At the PBEsol level, monoclinic BaGaNbO5 (C2/c, monoclinic) shows an energy of formation of -2.6 eV/atom.